In2Pt2Ba [I4/mmm]; DFT-PBEsol; resistivity at 300 K 18.2 μΩ cm